Computed values

| Crystal | Space group | Method | Modulus of elasticity in shear [GPa] | Modulus of elasticity [GPa] |
|---|---|---|---|---|
| Mg3Hg(SO4)4 | P-4m2 | r²SCAN | 28 | 75 |
| AsB4Ca12O12Sb3 | P63/mmc | r²SCAN | 46 | 113 |